Calculated properties

Cs2Na4CuAgO4 (space group #65)
functional: r2SCAN
strong-absorption edge at α = 10 × 10⁴ cm⁻¹: 3.506 eV
power reflection coefficient at 589 nm: 12.82 %
589 nm refractive index: 2.116
imaginary refractive index (589 nm): 0.000
193 nm refractive index: 1.392
imaginary refractive index (193 nm): 1.274

YCuMo2O8 (space group #2)
functional: GW (G0W0 from r2SCAN)
remark: doubtful: the cell's symmetry or starting geometry may have kept it from a lower structure
strong-absorption edge at α = 10 × 10⁴ cm⁻¹: 2.284 eV
power reflection coefficient at 589 nm: 25.83 %
589 nm refractive index: 3.053
imaginary refractive index (589 nm): 0.197

ordered HgSi0.5Ge0.5O3 (space group #148)
functional: r2SCAN
strong-absorption edge at α = 10 × 10⁴ cm⁻¹: 3.471 eV
power reflection coefficient at 589 nm: 16.55 %
589 nm refractive index: 2.372
imaginary refractive index (589 nm): 0.004
193 nm refractive index: 2.008
imaginary refractive index (193 nm): 0.628

AgLiCdSiS4 (space group I-4)
functional: HSE06
strong-absorption edge at α = 10 × 10⁴ cm⁻¹: 4.274 eV
power reflection coefficient at 589 nm: 14.94 %
589 nm refractive index: 2.260
imaginary refractive index (589 nm): 0.000
193 nm refractive index: 2.360
imaginary refractive index (193 nm): 1.189